When monoclinic Pd2GaAl2 (space group C2/m) is calculated with HSE12s, the density of electronic states g(E) within roughly 0.4 eV on either side of the Fermi level is 0.211 states/eV per atom.